Computed values

titanite-type AlCaO₅Ta | G0W0 from r²SCAN, with spin-orbit coupling where it matters, averaged at 300 K, over all directions | mean hole mass by G0W0: 2.97 mₑ